- CsLuTe2 (No. 194): r2SCAN+rVV10 volume per atom 37.3 Å3/atom